Relaxed structures from a DFT study of interstitial O at the Si core of the Frank partial of vacancy type in SiC (P63mc)

They can include metastable forms and reference structures, such as a clean host or a free molecule. Learned potentials proposed many of the starting structures, and made any amorphous part.

The defect in the dipole's cell (C360OSi360, charge -2), relaxed in r2SCAN:
721
Lattice="15.9459 -19.0004 0.0069 16.0182 19.0004 0.1043 0 0 12.3107" pbc="T T T"
C 15.938 -9.068 0.032
Si 19.474 -8.435 0.045
C 14.193 -6.484 0.046
Si 24.801 -8.039 0.066
C 19.477 -6.551 0.061
Si 15.979 -5.927 0.06
Si 21.232 -5.869 0.067
Si 26.534 -5.278 0.08
C 16.021 -4.059 0.087
C 21.241 -4.013 0.076
C 10.704 -3.707 0.062
Si 17.786 -3.436 0.088
Si 12.543 -3.335 0.091
Si 22.979 -3.332 0.078
C 17.851 -1.566 0.113
C 23.046 -1.484 0.095
Si 16.118 -0.933 0.129
Si 21.294 -0.92 0.126
C 28.158 -0.265 0.106
C 16.105 0.931 0.148
Si 19.543 1.547 0.144
C 8.986 2.865 0.116
C 14.289 3.411 0.142
C 19.495 3.419 0.111
Si 10.732 3.747 0.144
Si 21.266 3.966 0.104
Si 16.033 4.055 0.125
C 10.69 5.605 0.11
Si 7.121 5.747 0.066
C 16.012 5.93 0.105
Si 12.46 6.376 0.109
Si 17.777 6.566 0.096
C 7.131 7.654 0.065
C 12.471 8.253 0.093
C 17.771 8.461 0.083
Si 10.663 8.683 0.087
Si 15.997 9.076 0.086
C 10.666 10.562 0.073
C 12.682 -1.51 0.166
Si 10.973 -0.869 0.221
C 21.286 0.915 0.159
Si 14.378 1.551 0.178
C 11.034 0.919 0.278
Si 9.216 1.024 0.391
Si 6.352 0.229 1.229
C 7.995 -3.32 1.41
Si 4.456 -2.307 1.431
C 4.495 -0.358 1.361
C 16.797 -16.749 1.494
C 18.627 -14.198 1.53
C 13.247 -14.029 1.522
Si 15.041 -13.484 1.529
C 15.05 -11.564 1.55
C 9.735 -11.097 1.53
Si 13.293 -10.816 1.547
C 7.946 -8.39 1.506
Si 11.514 -8.146 1.543
C 6.164 -5.678 1.483
Si 7.968 -5.227 1.467
C 2.63 -2.903 1.464
Si 0.801 0.325 1.463
C 25.301 0.424 1.518
C 6.351 2.285 1.484
Si 2.67 2.879 1.484
Si 20.411 -13.517 1.552
C 20.407 -11.587 1.576
Si 18.612 -10.995 1.565
C 18.6 -9.096 1.58
C 13.269 -8.923 1.559
C 23.927 -8.749 1.603
Si 16.831 -8.454 1.577
Si 22.119 -8.307 1.595
C 16.841 -6.566 1.596
C 22.116 -6.444 1.603
C 11.517 -6.263 1.557
Si 18.608 -5.937 1.603
Si 13.336 -5.83 1.587
Si 23.867 -5.716 1.607
C 18.636 -4.068 1.621
C 13.391 -3.981 1.626
C 23.839 -3.909 1.607
Si 15.175 -3.416 1.631
Si 20.387 -3.406 1.623
Si 9.813 -3.011 1.604
Si 25.477 -2.964 1.593
C 29.122 -2.934 1.613
Si 24.192 -1.079 1.559
C 30.927 -0.302 1.6
Si 27.221 0.505 1.617
C 27.391 2.522 1.603
Si 29.203 3.027 1.61
Si 8.037 3.308 1.63
C 22.108 3.343 1.637
Si 23.909 3.738 1.583
C 8.032 5.218 1.617
C 23.947 5.617 1.597
C 18.644 5.928 1.635
Si 25.76 6 1.627
Si 9.779 6.098 1.642
Si 15.129 6.535 1.643
Si 20.426 6.492 1.625
C 9.8 7.981 1.627
Si 7.985 8.375 1.606
C 15.126 8.422 1.628
C 20.422 8.382 1.616
Si 23.998 8.714 1.616
Si 13.334 8.942 1.629
Si 18.662 9.07 1.619
C 13.323 10.84 1.615
C 18.645 10.972 1.609
Si 11.515 11.299 1.614
Si 22.204 11.409 1.605
Si 16.862 11.632 1.611
C 11.503 13.209 1.611
C 16.844 13.554 1.6
Si 13.222 14.093 1.607
Si 18.64 14.172 1.59
Si 14.981 16.76 1.594
C 15.263 -1.553 1.669
C 20.446 -1.551 1.654
Si 13.54 -0.914 1.702
Si 18.705 -0.934 1.658
C 13.555 0.928 1.729
C 18.671 0.927 1.668
Si 16.947 1.561 1.679
C 11.675 3.322 1.694
C 16.892 3.439 1.663
Si 13.408 3.99 1.678
Si 18.648 4.049 1.651
C 13.372 5.842 1.651
C 9.943 -1.179 1.79
Si 11.82 1.507 1.791
Si 22.187 1.473 1.766
C 8.758 -0.07 2.04
C 7.28 -0.563 2.611
Si 7.178 -2.513 2.905
Si 3.568 0.304 2.937
C 14.057 -16.689 3.042
Si 15.881 -16.098 3.039
Si 8.848 -7.853 3.045
C 8.831 -5.951 3.023
Si 5.312 -4.951 3.016
C 5.345 -3.005 2.979
C 1.73 -0.324 2.987
Si 24.399 1.249 3.047
C 3.593 2.237 3.014
Si 5.406 2.907 3.033
C 15.924 -14.17 3.063
Si 17.718 -13.555 3.072
Si 12.387 -13.298 3.064
C 17.723 -11.635 3.098
C 12.391 -11.379 3.079
Si 15.947 -10.967 3.093
Si 21.268 -10.885 3.123
Si 10.64 -10.571 3.071
C 15.938 -9.071 3.109
C 21.254 -8.999 3.129
C 10.603 -8.676 3.076
Si 14.179 -8.362 3.103
Si 19.475 -8.434 3.124
Si 24.802 -8.04 3.146
C 14.193 -6.485 3.124
C 19.479 -6.548 3.139
C 24.803 -6.175 3.145
Si 15.979 -5.927 3.137
Si 21.236 -5.864 3.143
Si 10.658 -5.572 3.095
Si 26.518 -5.25 3.148
C 10.703 -3.707 3.139
Si 22.988 -3.31 3.142
C 26.484 -3.323 3.141
Si 28.16 -2.321 3.148
C 23.144 -1.426 3.128
Si 29.974 0.354 3.139
C 24.721 3.083 3.118
Si 26.547 3.309 3.145
C 5.388 4.871 3.084
Si 7.121 5.747 3.144
Si 23.087 6.304 3.143
C 7.13 7.653 3.143
C 21.307 10.841 3.145
Si 19.542 11.581 3.145
C 14.151 13.494 3.146
C 19.529 13.504 3.131
Si 15.931 14.189 3.139
C 15.909 16.116 3.131
Si 17.73 16.751 3.11
C 16.022 -4.059 3.165
C 21.247 -4.004 3.155
Si 17.787 -3.436 3.166
Si 12.542 -3.335 3.169
C 17.85 -1.566 3.193
C 12.68 -1.51 3.243
Si 16.118 -0.933 3.208
Si 21.34 -0.9 3.18
C 28.097 -0.274 3.156
C 16.108 0.931 3.224
C 21.207 0.914 3.243
Si 19.516 1.543 3.216
C 8.986 2.865 3.194
C 14.289 3.411 3.219
C 19.491 3.419 3.187
Si 10.732 3.747 3.222
Si 21.265 3.964 3.176
Si 16.032 4.055 3.202
C 26.613 5.248 3.161
C 10.69 5.605 3.187
C 21.283 5.838 3.163
C 16.011 5.93 3.183
Si 12.461 6.376 3.187
Si 17.777 6.566 3.173
C 23.082 8.192 3.151
C 12.471 8.253 3.171
C 17.771 8.461 3.16
Si 10.663 8.682 3.165
Si 21.328 8.944 3.153
Si 15.996 9.077 3.164
C 10.666 10.56 3.15
C 15.977 10.98 3.152
Si 14.178 11.555 3.153
Si 10.972 -0.869 3.298
Si 14.379 1.551 3.255
C 11.034 0.92 3.356
Si 9.216 1.024 3.468
Si 6.352 0.229 4.307
C 4.494 -0.358 4.44
Si 7.968 -5.228 4.544
C 7.995 -3.32 4.487
C 2.63 -2.903 4.543
Si 4.456 -2.307 4.51
Si 0.79 0.324 4.54
C 16.791 -16.752 4.572
C 18.624 -14.2 4.607
C 13.244 -14.033 4.6
Si 15.036 -13.487 4.606
Si 20.41 -13.519 4.63
C 15.049 -11.566 4.627
C 9.736 -11.098 4.606
Si 18.611 -10.996 4.643
Si 13.29 -10.82 4.622
C 13.268 -8.926 4.635
C 7.946 -8.39 4.582
Si 11.514 -8.146 4.62
C 11.517 -6.263 4.634
C 6.164 -5.678 4.561
C 25.306 0.46 4.6
C 6.351 2.285 4.562
Si 2.667 2.877 4.562
C 20.405 -11.589 4.654
C 18.6 -9.097 4.657
C 23.926 -8.751 4.681
Si 16.831 -8.455 4.653
Si 22.12 -8.306 4.672
C 16.841 -6.567 4.673
C 22.117 -6.442 4.681
Si 18.608 -5.936 4.68
Si 13.336 -5.83 4.664
Si 23.866 -5.709 4.681
C 18.638 -4.066 4.699
C 13.39 -3.981 4.703
C 23.839 -3.896 4.68
Si 15.175 -3.416 4.708
Si 20.392 -3.403 4.697
Si 9.813 -3.011 4.682
Si 25.478 -2.949 4.684
C 29.109 -2.933 4.688
C 15.259 -1.553 4.744
C 20.474 -1.551 4.714
Si 24.21 -1.059 4.66
Si 18.72 -0.934 4.727
C 30.904 -0.305 4.675
Si 27.185 0.529 4.68
C 27.383 2.524 4.683
Si 29.192 3.025 4.687
Si 8.037 3.308 4.708
C 22.104 3.343 4.712
C 16.89 3.439 4.741
Si 23.891 3.773 4.665
Si 18.645 4.049 4.725
C 8.032 5.218 4.695
C 23.941 5.638 4.682
C 13.373 5.842 4.728
C 18.643 5.929 4.712
Si 25.761 5.994 4.699
Si 9.78 6.098 4.719
Si 15.129 6.536 4.72
Si 20.424 6.498 4.699
C 9.8 7.98 4.705
Si 7.985 8.374 4.684
C 15.125 8.423 4.706
C 20.42 8.386 4.693
Si 23.997 8.714 4.691
Si 13.332 8.944 4.706
Si 18.661 9.072 4.696
C 13.321 10.843 4.693
C 18.644 10.973 4.686
Si 11.511 11.306 4.687
Si 22.204 11.409 4.682
Si 16.861 11.632 4.688
C 11.495 13.221 4.68
C 16.844 13.555 4.679
Si 13.217 14.096 4.683
Si 18.639 14.172 4.668
Si 14.97 16.759 4.67
Si 13.538 -0.913 4.778
C 13.554 0.928 4.806
C 18.661 0.925 4.751
Si 22.23 1.462 4.757
Si 16.942 1.56 4.76
C 11.675 3.322 4.771
Si 13.408 3.99 4.756
C 9.943 -1.179 4.868
Si 11.82 1.508 4.868
C 8.759 -0.07 5.118
C 7.28 -0.563 5.689
Si 7.178 -2.513 5.982
Si 3.565 0.304 6.014
C 14.051 -16.689 6.119
Si 15.876 -16.099 6.116
C 15.921 -14.17 6.141
Si 17.717 -13.556 6.15
Si 12.389 -13.295 6.142
Si 10.641 -10.57 6.146
Si 8.847 -7.854 6.122
C 8.831 -5.952 6.1
Si 5.312 -4.951 6.093
C 5.345 -3.005 6.057
C 1.721 -0.325 6.064
Si 24.449 1.254 6.111
C 3.592 2.237 6.09
Si 5.406 2.907 6.11
C 17.722 -11.636 6.175
C 12.392 -11.376 6.157
Si 15.946 -10.968 6.17
Si 21.267 -10.885 6.2
C 15.937 -9.071 6.186
C 21.254 -8.999 6.206
C 10.603 -8.675 6.153
Si 14.178 -8.363 6.179
Si 19.474 -8.434 6.201
Si 24.802 -8.041 6.221
C 14.193 -6.485 6.2
C 19.478 -6.549 6.217
C 24.802 -6.176 6.218
Si 15.979 -5.928 6.214
Si 21.235 -5.866 6.22
Si 10.658 -5.572 6.172
Si 26.518 -5.253 6.223
C 16.021 -4.059 6.242
C 21.245 -4.007 6.233
C 10.704 -3.707 6.217
Si 17.785 -3.437 6.241
Si 12.543 -3.335 6.246
Si 22.986 -3.316 6.217
C 26.482 -3.327 6.227
Si 28.153 -2.315 6.227
C 23.142 -1.433 6.213
Si 21.341 -0.906 6.249
C 28.072 -0.267 6.235
Si 29.956 0.355 6.22
C 24.723 3.102 6.198
Si 26.547 3.32 6.219
Si 21.256 3.974 6.239
C 5.388 4.871 6.161
C 26.615 5.257 6.24
Si 7.12 5.746 6.221
C 21.279 5.847 6.237
Si 23.08 6.324 6.218
Si 17.777 6.567 6.25
C 7.13 7.653 6.22
C 23.079 8.204 6.228
C 12.472 8.253 6.248
C 17.771 8.462 6.238
Si 10.663 8.682 6.241
Si 21.325 8.949 6.23
Si 15.996 9.077 6.241
C 10.666 10.56 6.225
C 21.305 10.843 6.223
C 15.977 10.981 6.23
Si 14.177 11.556 6.23
Si 19.541 11.583 6.223
C 14.149 13.497 6.222
C 19.529 13.504 6.208
Si 15.929 14.191 6.216
C 15.904 16.119 6.208
Si 17.727 16.751 6.187
C 17.845 -1.568 6.258
C 12.681 -1.509 6.321
Si 16.115 -0.933 6.28
C 16.101 0.931 6.302
C 21.247 0.912 6.292
Si 19.529 1.541 6.279
Si 14.376 1.551 6.334
C 8.987 2.865 6.272
C 14.288 3.411 6.297
C 19.488 3.418 6.263
Si 10.732 3.747 6.3
Si 16.032 4.056 6.279
C 10.69 5.605 6.265
C 16.011 5.93 6.26
Si 12.461 6.375 6.264
Si 10.973 -0.869 6.376
C 11.035 0.92 6.434
Si 9.217 1.024 6.546
Si 6.351 0.229 7.384
C 4.494 -0.358 7.516
C 16.793 -16.75 7.647
C 6.164 -5.677 7.638
Si 7.968 -5.228 7.622
C 7.996 -3.32 7.565
C 2.629 -2.903 7.619
Si 4.455 -2.307 7.586
Si 0.785 0.326 7.618
C 6.351 2.285 7.639
Si 2.668 2.878 7.638
C 18.626 -14.199 7.684
C 13.243 -14.031 7.679
Si 15.037 -13.486 7.684
Si 20.41 -13.518 7.707
C 15.049 -11.565 7.706
C 20.406 -11.588 7.732
C 9.737 -11.091 7.683
Si 18.612 -10.995 7.719
Si 13.291 -10.818 7.699
C 18.6 -9.097 7.734
C 13.268 -8.924 7.712
Si 16.831 -8.454 7.73
C 7.946 -8.389 7.662
Si 22.119 -8.307 7.749
Si 11.514 -8.146 7.697
C 11.517 -6.263 7.712
Si 13.336 -5.83 7.741
C 25.273 0.441 7.726
Si 23.886 3.815 7.723
C 11.502 13.207 7.749
Si 18.639 14.172 7.745
Si 14.968 16.763 7.748
C 23.927 -8.75 7.759
C 16.84 -6.567 7.75
C 22.116 -6.444 7.758
Si 18.606 -5.938 7.758
Si 23.867 -5.719 7.755
C 18.634 -4.069 7.777
C 13.391 -3.981 7.781
C 23.838 -3.91 7.755
Si 15.175 -3.416 7.786
Si 20.384 -3.409 7.771
Si 9.813 -3.011 7.76
Si 25.481 -2.975 7.775
C 29.108 -2.924 7.766
C 15.263 -1.553 7.822
C 20.437 -1.556 7.767
Si 24.197 -1.098 7.751
Si 18.699 -0.934 7.791
C 30.893 -0.301 7.756
Si 27.171 0.536 7.782
C 18.661 0.928 7.817
Si 22.171 1.511 7.827
Si 16.94 1.562 7.833
C 27.375 2.526 7.761
Si 29.19 3.027 7.765
Si 8.037 3.308 7.786
C 11.676 3.322 7.849
C 16.89 3.44 7.818
C 22.093 3.374 7.779
Si 13.409 3.99 7.834
Si 18.645 4.05 7.801
C 8.032 5.218 7.772
C 23.939 5.663 7.753
C 13.373 5.841 7.806
C 18.643 5.929 7.789
Si 25.763 6.007 7.773
Si 9.78 6.098 7.797
Si 15.13 6.535 7.798
Si 20.424 6.497 7.778
C 9.8 7.98 7.782
Si 7.985 8.374 7.761
C 15.127 8.422 7.783
C 20.421 8.386 7.772
Si 23.997 8.716 7.771
Si 13.334 8.941 7.784
Si 18.661 9.072 7.775
C 13.323 10.839 7.77
C 18.644 10.973 7.764
Si 11.515 11.298 7.76
Si 22.204 11.41 7.761
Si 16.861 11.632 7.766
C 16.843 13.555 7.755
Si 13.217 14.097 7.76
C 9.944 -1.179 7.946
Si 13.54 -0.914 7.856
C 13.556 0.928 7.886
Si 11.82 1.508 7.947
C 8.758 -0.07 8.196
C 7.28 -0.563 8.766
Si 24.274 1.352 9.008
C 5.345 -3.005 9.134
Si 7.178 -2.513 9.06
C 1.725 -0.324 9.138
Si 3.567 0.305 9.09
C 14.063 -16.679 9.194
Si 15.885 -16.095 9.191
C 15.927 -14.165 9.218
Si 17.721 -13.554 9.226
Si 12.393 -13.288 9.22
C 12.392 -11.372 9.236
Si 15.95 -10.963 9.247
Si 10.64 -10.568 9.225
C 10.603 -8.673 9.232
Si 8.847 -7.853 9.201
C 8.831 -5.951 9.178
Si 5.312 -4.951 9.171
C 23.032 -1.489 9.232
C 3.593 2.238 9.168
Si 5.406 2.907 9.188
C 24.715 3.124 9.25
C 5.388 4.871 9.238
C 17.725 -11.634 9.252
Si 21.268 -10.883 9.279
C 15.938 -9.068 9.263
C 21.255 -8.995 9.286
Si 14.179 -8.361 9.256
Si 19.473 -8.435 9.279
Si 24.8 -8.041 9.301
C 19.476 -6.552 9.296
C 14.193 -6.484 9.278
C 24.803 -6.173 9.298
Si 15.979 -5.927 9.292
Si 21.231 -5.87 9.298
Si 10.658 -5.572 9.25
Si 26.532 -5.284 9.293
C 16.021 -4.059 9.32
C 21.238 -4.015 9.311
C 10.704 -3.707 9.295
Si 17.785 -3.436 9.319
C 26.506 -3.372 9.295
Si 12.543 -3.335 9.324
Si 22.974 -3.336 9.283
Si 28.154 -2.314 9.312
C 17.851 -1.565 9.34
Si 21.271 -0.917 9.296
C 28.035 -0.238 9.343
Si 29.951 0.367 9.309
C 8.986 2.865 9.349
Si 26.556 3.336 9.29
C 19.489 3.422 9.343
Si 21.26 3.976 9.326
C 26.613 5.264 9.314
C 10.69 5.605 9.343
Si 7.12 5.747 9.299
C 21.281 5.844 9.321
C 16.012 5.929 9.339
Si 23.084 6.315 9.306
Si 12.461 6.375 9.342
Si 17.777 6.566 9.329
C 7.131 7.654 9.298
C 23.081 8.198 9.311
C 12.471 8.253 9.326
C 17.772 8.461 9.316
Si 10.663 8.682 9.319
Si 21.326 8.946 9.31
Si 15.997 9.076 9.319
C 10.666 10.561 9.303
C 21.306 10.842 9.301
C 15.977 10.98 9.307
Si 14.177 11.554 9.307
Si 19.541 11.582 9.3
C 14.149 13.494 9.298
C 19.529 13.504 9.286
Si 15.929 14.19 9.293
C 15.907 16.118 9.282
Si 17.728 16.752 9.263
C 12.681 -1.51 9.399
Si 16.118 -0.933 9.36
C 16.11 0.932 9.383
C 21.209 0.915 9.353
Si 19.503 1.547 9.354
Si 14.38 1.551 9.413
C 14.29 3.411 9.376
Si 10.732 3.747 9.378
Si 16.033 4.055 9.358
Si 10.973 -0.869 9.454
C 11.034 0.919 9.511
Si 9.216 1.024 9.624
Si 6.352 0.229 10.461
C 7.995 -3.32 10.643
C 4.494 -0.358 10.593
C 16.796 -16.749 10.725
C 7.946 -8.389 10.74
C 6.164 -5.677 10.716
Si 7.968 -5.227 10.7
C 2.63 -2.903 10.696
Si 4.456 -2.307 10.664
Si 0.795 0.326 10.691
C 6.351 2.285 10.717
Si 2.67 2.879 10.716
C 18.627 -14.197 10.762
C 13.266 -14.001 10.756
Si 15.052 -13.47 10.761
Si 20.411 -13.517 10.785
C 15.057 -11.554 10.783
C 20.406 -11.588 10.809
C 9.734 -11.095 10.761
Si 18.612 -10.995 10.798
Si 13.295 -10.813 10.776
C 18.599 -9.097 10.812
C 13.27 -8.921 10.79
C 23.928 -8.75 10.837
Si 16.83 -8.454 10.808
Si 22.125 -8.298 10.827
Si 11.515 -8.145 10.776
C 16.84 -6.566 10.828
C 22.128 -6.427 10.836
C 11.517 -6.262 10.79
Si 18.606 -5.937 10.835
Si 13.336 -5.83 10.819
Si 23.882 -5.686 10.837
C 23.879 -3.845 10.836
Si 9.813 -3.011 10.837
Si 25.577 -3.018 10.84
C 29.117 -2.933 10.841
O 25.35 -1.396 10.822
Si 23.769 -0.938 10.807
C 30.913 -0.301 10.827
C 23.813 0.832 10.76
C 27.436 2.62 10.829
Si 29.231 3.067 10.835
Si 23.907 3.759 10.827
C 8.032 5.219 10.85
C 23.942 5.625 10.842
Si 7.985 8.375 10.839
C 13.324 10.838 10.848
C 18.644 10.973 10.842
Si 11.516 11.296 10.843
Si 22.204 11.409 10.839
Si 16.861 11.632 10.843
C 11.502 13.204 10.836
C 16.843 13.554 10.832
Si 13.22 14.092 10.837
Si 18.639 14.172 10.822
Si 14.976 16.761 10.823
C 18.634 -4.067 10.855
C 13.391 -3.981 10.859
Si 15.175 -3.416 10.864
Si 20.385 -3.407 10.853
C 15.263 -1.553 10.901
C 20.452 -1.548 10.87
Si 13.54 -0.914 10.934
Si 18.705 -0.934 10.883
C 18.677 0.93 10.911
Si 22.086 1.485 10.897
Si 16.948 1.562 10.919
Si 8.037 3.308 10.863
C 11.676 3.322 10.927
C 22.105 3.336 10.867
C 16.892 3.439 10.898
Si 13.409 3.99 10.912
Si 18.646 4.049 10.884
C 13.373 5.842 10.884
C 18.644 5.928 10.869
Si 25.76 6.003 10.853
Si 9.779 6.098 10.874
Si 15.13 6.535 10.876
Si 20.425 6.496 10.86
C 9.8 7.981 10.86
C 15.127 8.421 10.861
C 20.421 8.384 10.851
Si 23.997 8.716 10.85
Si 13.334 8.941 10.862
Si 18.661 9.071 10.853
C 9.944 -1.179 11.023
Si 27.224 0.652 10.984
C 13.555 0.928 10.963
Si 11.82 1.508 11.024
C 8.758 -0.07 11.273
C 7.28 -0.563 11.844
Si 7.178 -2.513 12.137
Si 25.033 1.218 12.112
Si 5.312 -4.951 12.249
C 5.345 -3.005 12.212
C 1.728 -0.324 12.216
Si 3.568 0.305 12.168
C 3.593 2.238 12.246
C 14.067 -16.679 12.272
Si 15.887 -16.092 12.272
C 15.929 -14.164 12.296
Si 17.722 -13.553 12.306
Si 12.405 -13.277 12.297
C 17.725 -11.633 12.331
C 12.397 -11.366 12.313
Si 15.95 -10.962 12.327
Si 10.64 -10.57 12.304
C 10.603 -8.675 12.309
Si 14.179 -8.362 12.336
Si 8.848 -7.853 12.279
C 8.831 -5.951 12.256
Si 10.658 -5.572 12.328
Si 5.407 2.908 12.265
C 24.772 3.06 12.342
C 5.389 4.872 12.316
Si 17.73 16.752 12.341
Si 21.268 -10.883 12.355
C 21.255 -8.995 12.359
C 24.804 -6.171 12.376
C 26.513 -3.361 12.386
Si 28.182 -2.32 12.385
Si 29.995 0.358 12.381
Si 26.596 3.384 12.381
C 26.628 5.286 12.398
C 21.284 5.837 12.396
Si 23.087 6.308 12.384
C 23.082 8.193 12.387
Si 21.327 8.945 12.388
C 21.306 10.841 12.379
C 15.978 10.98 12.385
Si 14.178 11.553 12.385
Si 19.541 11.581 12.378
C 14.151 13.493 12.377
C 19.529 13.504 12.363
Si 15.931 14.19 12.371
C 15.909 16.118 12.361
